SrTiF6 (strontium hexafluorotitanate) in R-3m, No. 166; SevenNet-0 (machine-learned potential); V/N 13.6 Å^3/atom